formula & space group & theory & result \\
\hline
Pd₄Pt & R3̄m, #166 & r²SCAN & interband imaginary permittivity ε″ at 3 eV 9.4; interband imaginary permittivity ε″ at 5 eV 4.7 \\
SrAuIn₃ & I4mm, #107 & r²SCAN & interband imaginary permittivity ε″ at 0.5 eV 21; interband imaginary permittivity ε″ at 0.75 eV 20; interband imaginary permittivity ε″ at 1 eV 20; interband imaginary permittivity ε″ at 1.25 eV 20; interband imaginary permittivity ε″ at 1.5 eV 27; interband imaginary permittivity ε″ at 2 eV 18 \\
InW₃O₉ & P6mm, #183 & r2SCAN+U & interband imaginary permittivity ε″ at 3 eV 1.8; interband imaginary permittivity ε″ at 5 eV 8.3 \\
Y₆AsTe₃Se₂ & C2/m, #12 & r2SCAN+rVV10 & interband imaginary permittivity ε″ at 0.5 eV 75; interband imaginary permittivity ε″ at 0.75 eV 20; interband imaginary permittivity ε″ at 1 eV 6.8; interband imaginary permittivity ε″ at 1.25 eV 8.4; interband imaginary permittivity ε″ at 1.5 eV 16; interband imaginary permittivity ε″ at 2 eV 5.5 \\